Simulation summary

Crystal; Symmetry; Case; Functional; Remark; Result
Sc3Fe7B2; R-3m; (0001) surface; RPBE; on (0001), with the saddle 0.71 eV below the gas; barrier to splitting gaseous N2 in RPBE 0.00 eV
Zr4GaN2; Cmcm; (130) surface; RPBE; on (130), with the saddle 0.47 eV below the gas; barrier to splitting gaseous N2 in RPBE 0.00 eV
Mn2ZnGa; P4/mmm; (111) surface; RPBE; on (111), next to Ga, Mn and Zn; "barrier to splitting gaseous N2 in RPBE 2.12 eV; transition-state energy for splitting N2 in RPBE 2.118 eV"
TaNiGe; Pnma; (210) surface; RPBE; on (210), next to Ni and Ta; barrier to splitting gaseous N2 in RPBE 1.65 eV
Ni7ZnP2; I4/mmm; (116) surface; RPBE; on (116), next to Ni and Zn; "barrier to splitting gaseous N2 in RPBE 2.76 eV; barrier to splitting adsorbed N2 in RPBE 3.12 eV; transition-state energy for splitting N2 in RPBE 2.76 eV; energy of N2's fragments side by side in RPBE 2.57 eV"
IrBe; Pm-3m; (110) surface; RPBE; on (110), next to Be and Ir; "barrier to splitting gaseous N2 in RPBE 1.36 eV; energy of N2's fragments side by side in RPBE -0.14 eV"
Y2CuSi3; Fmmm; (111) surface; RPBE; on (111), next to Si and Y; barrier to splitting gaseous N2 in RPBE 1.42 eV
NbRh; P4/mmm; (101) surface; RPBE; on (101), next to Nb and Rh; "barrier to splitting gaseous N2 in RPBE 0.16 eV; barrier to splitting adsorbed N2 in RPBE 0.83 eV; transition-state energy for splitting N2 in RPBE 0.16 eV; energy of N2's fragments side by side in RPBE -2.39 eV"
Ca2Rh3Si; R-3m; (0001) surface; RPBE; on (0001), next to Ca and Rh; "barrier to splitting gaseous N2 in RPBE 1.01 eV; barrier to splitting adsorbed N2 in RPBE 1.36 eV; transition-state energy for splitting N2 in RPBE 1.01 eV"
La4Ir2Cl; R-3m; (0001) surface; RPBE; on (0001), next to Ir and La; "barrier to splitting gaseous N2 in RPBE 1.04 eV; barrier to splitting adsorbed N2 in RPBE 1.21 eV; transition-state energy for splitting N2 in RPBE 1.042 eV; energy of N2's fragments side by side in RPBE -1.37 eV"
Mn3FeAl4; P4/mmm; (104) surface; RPBE; on (104), next to Al and Mn; "barrier to splitting gaseous N2 in RPBE 1.36 eV; barrier to splitting adsorbed N2 in RPBE 1.61 eV; transition-state energy for splitting N2 in RPBE 1.36 eV; energy of N2's fragments side by side in RPBE -0.27 eV"